Calculations on Ag₅AlF₈ (space group I4̄, tetragonal) with r2SCAN + SOC yield a valence spin splitting of 0.00 meV and a conduction spin splitting of 0.00 meV.
Calculations on Al₂O₆Se (space group Pnnm, orthorhombic) with r2SCAN + SOC yield a valence spin splitting of 0.00 meV, a valence spin splitting coefficient α of 0.00 eV Å, a conduction spin splitting of 0.00 meV and a conduction spin splitting coefficient α of 0.00 eV Å.
With r2SCAN + SOC, we obtain for C₄CoLiO₄ (space group P4̄3m, cubic) a valence spin splitting of 0.00 meV and a conduction spin splitting of 4 meV.
Calculations on AsCs₄F (space group C2/c, monoclinic) with r2SCAN + SOC yield a valence spin splitting of 0.00 meV, a valence spin splitting coefficient α of 0.00 eV Å, a conduction spin splitting of 0.00 meV and a conduction spin splitting coefficient α of 0.00 eV Å.
Calculations on LaO₆SbTi (space group P312, trigonal) with r2SCAN + SOC yield a valence spin splitting of 13 meV and a conduction spin splitting of 0.00 meV.
With r2SCAN + SOC, we obtain for ordered AgTe₀.₅S₁.₅ (space group Cmc2₁, orthorhombic) a valence spin splitting of 49 meV and a conduction spin splitting of 18 meV.
With r2SCAN + SOC, we obtain for Br₆SbTl₃ (space group P4₂/m, tetragonal) a valence spin splitting of 0.00 meV, a valence spin splitting coefficient α of 0.00 eV Å, a conduction spin splitting of 0.00 meV and a conduction spin splitting coefficient α of 0.00 eV Å.
With r2SCAN + SOC, we obtain for HfS2I2 (space group C2/m) a valence spin splitting of 0.00 meV, a valence spin splitting coefficient α of 0.00 eV Å, a conduction spin splitting of 0.00 meV and a conduction spin splitting coefficient α of 0.00 eV Å.
With r2SCAN + SOC, we obtain for CsRb2ZnH5 (space group I4/mcm) a valence spin splitting of 0.00 meV, a valence spin splitting coefficient α of 0.00 eV Å, a conduction spin splitting of 0.00 meV and a conduction spin splitting coefficient α of 0.00 eV Å.
With r2SCAN + SOC, we obtain for C₈F₄N₂ (space group P2₁2₁2₁, orthorhombic) a valence spin splitting of 0.00 meV and a conduction spin splitting of 0.00 meV.
Calculations on C₃H₈INO₂ (space group P2₁/c, monoclinic) with r2SCAN + SOC yield a valence spin splitting of 0.00 meV, a valence spin splitting coefficient α of 0.00 eV Å, a conduction spin splitting of 0.00 meV and a conduction spin splitting coefficient α of 0.00 eV Å.
Calculations on HgP₂ (space group P3̄m1, trigonal) with r2SCAN + SOC yield a valence spin splitting of 0.00 meV, a valence spin splitting coefficient α of 0.00 eV Å, a conduction spin splitting of 0.00 meV and a conduction spin splitting coefficient α of 0.00 eV Å.
With r2SCAN + SOC, we obtain for Ba₆Br₃NP₂ (space group C2/m, monoclinic) a valence spin splitting of 0.00 meV, a valence spin splitting coefficient α of 0.00 eV Å, a conduction spin splitting of 0.00 meV and a conduction spin splitting coefficient α of 0.00 eV Å.
With r2SCAN + SOC, we obtain for CdK₂O₆P₂ (space group C2/m, monoclinic) a valence spin splitting of 0.00 meV, a valence spin splitting coefficient α of 0.00 eV Å, a conduction spin splitting of 0.00 meV and a conduction spin splitting coefficient α of 0.00 eV Å.
Calculations on BCd₂FO₃ (space group Pnma, orthorhombic) with r2SCAN + SOC yield a valence spin splitting of 0.00 meV, a valence spin splitting coefficient α of 0.00 eV Å, a conduction spin splitting of 0.00 meV and a conduction spin splitting coefficient α of 0.00 eV Å.
With r2SCAN + SOC, we obtain for AgBr₇Cs₂ (space group I4/mmm, tetragonal) a valence spin splitting of 0.00 meV, a valence spin splitting coefficient α of 0.00 eV Å, a conduction spin splitting of 0.00 meV and a conduction spin splitting coefficient α of 0.00 eV Å.
Calculations on F₄Fr₂Pd (space group P4/mmm, tetragonal) with r2SCAN + SOC yield a valence spin splitting of 0.00 meV, a valence spin splitting coefficient α of 0.00 eV Å, a conduction spin splitting of 0.00 meV and a conduction spin splitting coefficient α of 0.00 eV Å.
With r2SCAN + SOC, we obtain for CuLaS₃Sn (space group Pnma, orthorhombic) a valence spin splitting of 0.00 meV, a valence spin splitting coefficient α of 0.00 eV Å, a conduction spin splitting of 0.00 meV and a conduction spin splitting coefficient α of 0.00 eV Å.
Calculations on nitronium nitrate (N2O5) (space group P63/mmc) with r2SCAN + SOC yield a valence spin splitting of 0.00 meV, a valence spin splitting coefficient α of 0.00 eV Å, a conduction spin splitting of 0.00 meV and a conduction spin splitting coefficient α of 0.00 eV Å.
Calculations on Cu₄KP₂Rb (space group I4̄m2, tetragonal) with r2SCAN + SOC yield a valence spin splitting of 0.00 meV and a conduction spin splitting of 0.00 meV.
With r2SCAN + SOC, we obtain for AgBaCl₆La (space group P3̄1c, trigonal) a valence spin splitting of 0.00 meV, a valence spin splitting coefficient α of 0.00 eV Å, a conduction spin splitting of 0.00 meV and a conduction spin splitting coefficient α of 0.00 eV Å.
Calculations on BaYF6 (space group P-1) with r2SCAN + SOC yield a valence spin splitting of 0.00 meV, a valence spin splitting coefficient α of 0.00 eV Å, a conduction spin splitting of 0.00 meV and a conduction spin splitting coefficient α of 0.00 eV Å.
With r2SCAN + SOC, we obtain for Cl₄Rb₂Sr (space group Pbam, orthorhombic) a valence spin splitting of 0.00 meV, a valence spin splitting coefficient α of 0.00 eV Å, a conduction spin splitting of 0.00 meV and a conduction spin splitting coefficient α of 0.00 eV Å.
With r2SCAN + SOC, we obtain for C₁₆H₁₄CuIN₂S₃ (space group P1̄, triclinic) a valence spin splitting of 0.00 meV, a valence spin splitting coefficient α of 0.00 eV Å, a conduction spin splitting of 0.00 meV and a conduction spin splitting coefficient α of 0.00 eV Å.